{"formula": "FrK2I2Cl", "sg": "#8", "xc": "r2SCAN", "mean distance from Cl to its 6 nearest neighbours [Å]": 3.420}
{"formula": "Sr6As3ICl2", "sg": "#12", "xc": "r2SCAN", "mean distance from Cl to its 6 nearest neighbours [Å]": 3.347, "mean distance from I to its 6 nearest neighbours [Å]": 3.426}
{"formula": "Li4CuNBrCl", "sg": "Imm2", "xc": "HSE06", "mean distance from Cl to its 6 nearest neighbours [Å]": 2.590}
{"formula": "FrKBrCl", "sg": "P2/m", "xc": "r2SCAN", "mean distance from Cl to its 6 nearest neighbours [Å]": 3.450, "mean distance from Br to its 6 nearest neighbours [Å]": 3.452}
{"formula": "KNa2TlBrCl3", "sg": "#6", "xc": "HSE06", "mean distance from Cl to its 6 nearest neighbours [Å]": 3.054, "mean distance from Br to its 6 nearest neighbours [Å]": 3.125}
{"formula": "Rb2I2BrCl", "sg": "#8", "case": "1/1 SL", "xc": "r2SCAN", "mean distance from Cl to its 6 nearest neighbours [Å]": 3.331, "mean distance from Br to its 6 nearest neighbours [Å]": 3.358}